First-principles data

| crystal | system | theory | remark | initial-state ΔBE(Zn 1s) vs. the Zn mean in the defect-free film [eV] | Zn 1s binding energy shift in the initial-state approximation, relative to the same atom without the defect [eV] |
|---|---|---|---|---|---|
| low-density amorphous InGaZnO4 (5.53 g/cm³) | Zn atom (bonded to 4 O; 3.60 Å from the defect) at an O vacancy (charge +2; the missing O was bonded to 3 In and 1 Ga; nearest metals Ga at 2.1 Å, In at 2.4 Å, In at 2.4 Å, In at 2.6 Å and In at 3.1 Å) | r²SCAN | not checked against measurements; a learned potential made the glass; without the cell's charged background, about 0.2 eV higher per unit of positive charge; with the core hole its sign may differ | 0.11 | 0.18 |